r²SCAN + a Boltzmann size-effect model run on Ca2MgPt2 (Immm), J ∥ [100] on (011), single crystal, Fuchs-Sondheimer-type diffuse surfaces with p = 0 (remark: not checked against measurements; its bulk resistivity comes from a calculation that missed its lab check) finished: resistivity of a 5 nm wide square wire at 295 K = 29.2 micro-ohm cm, resistivity of a 10 nm wide square wire at 295 K = 18.6 micro-ohm cm, resistivity of a 20 nm wide square wire at 295 K = 13.2 micro-ohm cm